First-principles data

* reaction Ir(hfac)(CO)2* → Ir(hfac)(CO)* + CO* on Ir(211) precovered with 7.7 NH per nm², 1.82 nm² cell, hfac: hexafluoroacetylacetonate: rev-vdW-DF2 (remark: this method missed its lab check on clean surfaces' barriers; an adsorbed state may be short-lived; it may split as it lands; the top lies below the separated reactants or products) activation barrier relative to the adsorbed reactant -0.04 eV
* amorphous oxide with a metal composition of In:Ga:Zn = 1:2:1, Zn atom (bonded to 4 O; 3.72 Å from the defect) at interstitial H (charge -1; as a hydroxyl; nearest metals Zn at 2.3 Å, Ga at 2.6 Å, In at 2.7 Å, In at 2.7 Å and In at 2.8 Å): DFT (r2SCAN) (remark: not checked against measurements; a learned potential made the glass; metals trap two of the electrons, and in HSE06 such forms are almost never as stable as charge +1; includes a lasting rearrangement of the glass; without the cell's charged background, about 0.2 eV higher per unit of positive charge; with the core hole its sign may differ) Zn 1s BE shift (initial state only) vs. mean Zn BE of the defect-free film 0.46 eV, initial-state Zn 1s core-level binding energy shift relative to the same atom in the defect-free structure 0.04 eV
* amorphous oxide with a metal composition of In:Ga:Zn = 3:1:1, O atom (bonded to 2 In and 1 Ga; 3.56 Å from the defect) at an O vacancy (charge 0; the missing O was bonded to 3 In and 1 Zn; nearest metals In at 1.8 Å, In at 2.1 Å, Zn at 2.4 Å, In at 2.4 Å and Ga at 2.9 Å): HSE06 on r²SCAN geometries (remark: such values missed their lab check; a learned potential made the glass) ¹⁷O quadrupolar coupling constant C_Q 5.81 MHz
* Cl migration along the N-terminated Rh(111)/TiN(111) coincidence interface, surface cell ratio 16:13, misorientation 13.9°, ε1 = -0.4% and ε2 = -0.4% in TiN: DFT (PBEsol) (remark: the same calculation in r2SCAN missed its lab check; an idealized interface) Cl_Rh–V_Rh pair migration barrier along [-101] 1.92 eV, Cl_Rh–V_Rh pair migration barrier along [1-21] 1.92 eV